DFT results

Compound	Space group	System	Method	Remark	Result
4H-SiC	P63mc	interstitial O next to interstitial O, 4H polytype, charge -2, Cs symmetry, atom: the defect's O nearest to C, with 1 C and 2 Si as neighbours	DFT-r2SCAN	-	maximum eigenvalue of the atom's 3×3 on-site Hessian block (all other atoms frozen) 56.4 eV/Å²; on-site force constant along the intermediate principal axis (all other atoms fixed) 25.0 eV/Å²; self-force constant along the softest principal axis with the rest of the lattice frozen 3.07 eV/Å²
diamond cubic Si	-	substitutional Zn atom complexed with a Li interstitial defect (Zn_Si–Liᵢ), charge -1, C3v symmetry, atom: the defect's Li, with 1 Zn and 9 Si as neighbours	DFT-r2SCAN	-	maximum eigenvalue of the atom's 3×3 on-site Hessian block (all other atoms frozen) 4.86 eV/Å²; on-site force constant along the intermediate principal axis (all other atoms fixed) 3.78 eV/Å²; self-force constant along the softest principal axis with the rest of the lattice frozen 3.74 eV/Å²
alpha-Al₂O₃	R-3c, no. 167	Ge at the Al position complexed with a H interstitial defect (Ge_Al–Hᵢ), charge 0, C3 symmetry, atom: the defect's H, with 1 Ge as neighbours	DFT-r2SCAN	-	maximum eigenvalue of the atom's 3×3 on-site Hessian block (all other atoms frozen) 20.2 eV/Å²; on-site force constant along the intermediate principal axis (all other atoms fixed) 5.53 eV/Å²; self-force constant along the softest principal axis with the rest of the lattice frozen 5.51 eV/Å²; harmonic zero-point energy difference (H minus D) 85 meV
monoclinic HfO₂	P2₁/c, no. 14	N at the O position complexed with Y at the Hf position (NO–YHf), charge +4, at a 3-fold site of O, C1 symmetry, atom: the defect's N, with 2 O, 2 Hf and 1 Y as neighbours	DFT-r2SCAN	-	maximum eigenvalue of the atom's 3×3 on-site Hessian block (all other atoms frozen) 57.5 eV/Å²; on-site force constant along the intermediate principal axis (all other atoms fixed) 47.5 eV/Å²; self-force constant along the softest principal axis with the rest of the lattice frozen 11.0 eV/Å²
low quartz (SiO₂)	-	P at the Si position complexed with a vacant O site (PSi–VO), charge +1, C1 symmetry, atom: the defect's P, with 3 O and 1 Si as neighbours	DFT-r2SCAN	-	maximum eigenvalue of the atom's 3×3 on-site Hessian block (all other atoms frozen) 53.0 eV/Å²; on-site force constant along the intermediate principal axis (all other atoms fixed) 52.1 eV/Å²; self-force constant along the softest principal axis with the rest of the lattice frozen 41.2 eV/Å²
beta-Si3N4	P63/m	interstitial O next to interstitial O, charge 0, C1 symmetry, atom: the defect's O with the longer distance to its nearest Si, with 2 Si as neighbours	DFT-r2SCAN	further local modes may be missing	maximum eigenvalue of the atom's 3×3 on-site Hessian block (all other atoms frozen) 49.9 eV/Å²; on-site force constant along the intermediate principal axis (all other atoms fixed) 17.0 eV/Å²; self-force constant along the softest principal axis with the rest of the lattice frozen 10.3 eV/Å²